DFT results

compound  system  theory  remark  result
SiO2-covered Si(001) (model #3)  Si atom (bonded to 1 H at 1.69 Å and 4 Si at 2.34 to 2.49 Å; bonded to the added H; 7.8 Å into the Si from the other interface) at interstitial H (charge -1; 8.9 Å into the Si from the interface) in a stack  HSE06 ΔSCF  atoms' shifts narrowly missed their lab check; one small model of the interface; the frozen core made Si's shifts 12% too large in test molecules  Si 2p CLS vs. the average BE inside defect-free Si -0.48 eV
4H-SiC(11-20)/SiO2 interface structure  Si atom (bonded to 2 O at 1.62 to 1.74 Å and 2 C at 1.86 to 1.88 Å; 1.9 Å from the defect's centre; 0.7 Å into the 4H-SiC from the interface) at a C vacancy (charge 0; 0.8 Å into the 4H-SiC from the interface) in a stack  PBEsol ΔSCF on HSE06 geometries  atoms' shifts narrowly missed their lab check; one small model of the interface; atoms move off their sites; the frozen core made Si's shifts 12% too large in test molecules  Si 2p core-level shift relative to the same atom in the defect-free structure 0.86 eV; initial-state component of the Si 2p CLS vs. the same atom in the defect-free cell 0.73 eV; ΔEB^final(Si 2p), screening term only, vs. the same atom without the defect 0.13 eV
a-SiO2/a-InGaZnO4 stack  Si atom (bonded to 4 O at 1.58 to 1.63 Å; 3.0 Å from the defect's centre; 2.9 Å into the amorphous SiO2 from the interface) at an O vacancy with added F (charge +1; 5.7 Å into the amorphous SiO2 from the interface) in a stack  r²SCAN ΔSCF on HSE06 geometries  atoms' shifts narrowly missed their lab check; one small model of the interface; the frozen core made Si's shifts 12% too large in test molecules  ΔBE(Si 2p) vs. the interior mean of defect-free amorphous SiO2 -0.04 eV